First-principles data

DFT-PBEsol run on AlGa2As3 (C222) finished: transverse acoustic velocity v_T in polycrystalline form = 2.966 km s⁻¹, θ_D from the mean sound velocity = 345.8 K, directionally averaged hole effective mass (harmonic mean) = 0.128 m₀
DFT-PBEsol run on GaIn2P2As (Cm) finished: transverse acoustic velocity v_T in polycrystalline form = 2.663 km s⁻¹, θ_D from the mean sound velocity = 304.7 K
DFT (r2SCAN) run on ruthenium monophosphide (Immm) finished: transverse acoustic velocity v_T in polycrystalline form = 2.477 km s⁻¹, θ_D from the mean sound velocity = 349.3 K
DFT (r2SCAN) run on Ta5Mn4Co (P4/mmm) finished: transverse acoustic velocity v_T in polycrystalline form = 2.939 km s⁻¹, θ_D from the mean sound velocity = 403.2 K
DFT (r2SCAN) run on Sr3Fe2O4I2 (I4/mmm) finished: transverse acoustic velocity v_T in polycrystalline form = 2.043 km s⁻¹, θ_D from the mean sound velocity = 247.8 K
hybrid DFT (HSE06) run on CaNiSi2 (Cmmm) finished: transverse acoustic velocity v_T in polycrystalline form = 4.265 km s⁻¹, θ_D from the mean sound velocity = 550.1 K
DFT-PBEsol run on Ti2Mn2CSi2 (I4/mmm) finished: transverse acoustic velocity v_T in polycrystalline form = 4.491 km s⁻¹, θ_D from the mean sound velocity = 643.7 K
SevenNet-0 (machine-learned potential) run on Ru6TiScB (P4/nmm) finished: transverse acoustic velocity v_T in polycrystalline form = 1.389 km s⁻¹, θ_D from the mean sound velocity = 195.0 K
DFT (r2SCAN) run on Cr2Ru (P-3m1) (remark: doubtful) finished: transverse acoustic velocity v_T in polycrystalline form = 2.718 km s⁻¹, θ_D from the mean sound velocity = 383.6 K
DFT (r2SCAN) run on TlTaO4 (P2/c) finished: transverse acoustic velocity v_T in polycrystalline form = 2.369 km s⁻¹, θ_D from the mean sound velocity = 337.9 K
DFT (r2SCAN) run on MgSr2BaTe4 (P2/m) finished: transverse acoustic velocity v_T in polycrystalline form = 2.021 km s⁻¹, θ_D from the mean sound velocity = 201.5 K
EAM (force field) run on W2TiTa (P42/mmc) finished: transverse acoustic velocity v_T in polycrystalline form = 2.597 km s⁻¹, θ_D from the mean sound velocity = 337.9 K